Computed values

Compound & Space group & Case & Theory & Calculated band-gap energy [eV] \\
\hline
MgB$_2$GeO$_6$ & #148 & +4.5% shear strain between [1-100] and [0001] & DD-r²SCANH & 8.40 \\